r2SCAN+rVV10 with HSE06 band edges gives SrS (100) [Fm-3m] covered by ScSb (100) [Fm-3m], coincidence cell 2 (remark: this method failed a lab check: a barrier's change between two metals on one substrate) an electron barrier of 1.63 eV and a hole barrier of 1.79 eV.

r2SCAN with hybrid band edges predicts that the a-Al0.6Zr0.4O1.7/4H-SiC interface (remark: a learned potential made the glass; this method failed a lab check: barrier for electrons) has an electron barrier of 1.16 eV.

r2SCAN+rVV10 with HSE06 band edges gives Im-3m Nb(110) on Pnma GeS(100) (remark: this method failed a lab check: a barrier's change between two metals on one substrate) an electron barrier of 0.918 eV and a hole barrier of 0.771 eV.

r2SCAN+rVV10 with HSE06 band edges predicts that La2SiO5 (100) [P21/c] covered by Sb (0001) [R-3m] (remark: this method failed a lab check: a barrier's change between two metals on one substrate) has an electron barrier of 3.66 eV and a hole barrier of 2.58 eV.

r2SCAN+rVV10 with HSE06 band edges gives Fm-3m Pt(110) on I41/a CaWO4(101), fit 4 (remark: this method failed a lab check: a barrier's change between two metals on one substrate) an electron barrier of 2.39 eV and a hole barrier of 3.19 eV.

r2SCAN+rVV10 with HSE06 band edges gives Im-3m Fe(110) on F-43m BeTe(110) (remark: this method failed a lab check: a barrier's change between two metals on one substrate) an electron barrier of 1.18 eV and a hole barrier of 1.20 eV.

r2SCAN+rVV10 with HSE06 band edges predicts that P-31m Ta2N(10-10) on R3m InGaZnO4(11-20) (remark: this method failed a lab check: a barrier's change between two metals on one substrate) has an electron barrier of -0.245 eV and a hole barrier of 3.23 eV.

r2SCAN+rVV10 with HSE06 band edges predicts that PbO (100) [Pbcm] covered by Ti3Al (10-10) [P63/mmc] (remark: this method failed a lab check: a barrier's change between two metals on one substrate) has an electron barrier of 0.462 eV and a hole barrier of 2.44 eV.

r2SCAN+rVV10 with HSE06 band edges predicts that Fm-3m Al(111) on Pbcm PbO(100) (remark: this method failed a lab check: a barrier's change between two metals on one substrate) has an electron barrier of 0.934 eV and a hole barrier of 1.97 eV.

r2SCAN+rVV10 with HSE06 band edges gives ScAl3N4 (010) [Cm] [wurtzite (11-20)] covered by SrHg (111) [Pm-3m] (remark: this method failed a lab check: a barrier's change between two metals on one substrate) an electron barrier of 2.06 eV and a hole barrier of 2.98 eV.

r2SCAN+rVV10 with HSE06 band edges gives Pm-3m Ti3AlN(100) on P63/mmc BN(0001), fit 2 (remark: this method failed a lab check: a barrier's change between two metals on one substrate) an electron barrier of 2.04 eV and a hole barrier of 3.47 eV.

r2SCAN+rVV10 with HSE06 band edges predicts that Pm-3m TiRe(100) on Fm-3m CaO(100) (remark: this method failed a lab check: a barrier's change between two metals on one substrate) has an electron barrier of 1.51 eV and a hole barrier of 3.80 eV.